First-principles data

Q: What does r²SCAN give for NbNa2F6 in P42/mnm?
A: The total magnetic moment per atom is 0.11 μB per atom.

Q: What does r²SCAN give for sodium sulfide in P-62m?
A: The total magnetic moment per atom is 0.00 μB per atom.

Q: What does PBE+D3 give for VI2 in P-3m1?
A: The total magnetic moment per atom is 0.00 μB per atom.

Q: What does GGA-PBE give for ReMg2LiN4 in Pmn21?
A: The total magnetic moment per atom is 0.00 μB per atom.

Q: What does r²SCAN give for MgLi2S2 in Pmn21?
A: The total magnetic moment per atom is 0.00 μB per atom.

Q: What does r²SCAN give for ordered Cs0.5Rb0.5AuO in Immm?
A: The total magnetic moment per atom is 0.00 μB per atom.

Q: What does HSE give for CsPaO3 in Pm-3m?
A: The total magnetic moment per atom is 0.00 μB per atom.

Q: What does rev-vdW-DF2 give for AgLuPbS3 in Cmc21?
A: The total magnetic moment per atom is 0.00 μB per atom.

Q: What does r2SCAN+rVV10 give for CuTe2Br in P21/c?
A: The total magnetic moment per atom is 0.00 μB per atom.

Q: What does r2SCAN+D4 give for tritellurium dichloride in P21/c?
A: The total magnetic moment per atom is 0.00 μB per atom.

Task: estimate the r2SCAN+U+rVV10 result for W2NiCl8 in C2/m.
Answer: total magnetic moment per atom 0.00 μB per atom

Task: estimate the r2SCAN+rVV10 result for ordered Cs2CdTe0.5Se1.5 in Cm.
Answer: total magnetic moment per atom 0.00 μB per atom

Q: What does GGA-PBE give for Li5AgO3 in R-3m?
A: The total magnetic moment per atom is 0.03 μB per atom.

Task: estimate the r2SCAN+D3 result for NaSb3F10 in Cm.
Answer: total magnetic moment per atom 0.00 μB per atom

Q: What does r2SCAN+rVV10 give for TaNbO4Cl2 in P21/m?
A: The total magnetic moment per atom is 0.00 μB per atom.

Q: What does r2SCAN+rVV10 give for InLa2Se4Cl in C2/m?
A: The total magnetic moment per atom is 0.00 μB per atom.

Q: What does r2SCAN+rVV10 give for Tl4OBr2 in C2/m?
A: The total magnetic moment per atom is 0.00 μB per atom.

Task: estimate the GGA-PBE result for PdLaO3 in Pnma.
Answer: total magnetic moment per atom 0.00 μB per atom

Q: What does r²SCAN give for BiAuRb2 in Cmcm?
A: The total magnetic moment per atom is 0.00 μB per atom.

Task: estimate the r²SCAN result for Mg2NI in P21/c.
Answer: total magnetic moment per atom 0.00 μB per atom

Task: estimate the HSE result for Cu4KBr5 in I-4.
Answer: total magnetic moment per atom 0.00 μB per atom

Q: What does r²SCAN give for CoICl in I212121?
A: The total magnetic moment per atom is 0.00 μB per atom.

Q: What does r²SCAN give for In2Ba4O5Cl4 in P4/mmm?
A: The total magnetic moment per atom is 0.00 μB per atom.

Task: estimate the HSE result for AlCu3S3 in P-31m.
Answer: total magnetic moment per atom 0.00 μB per atom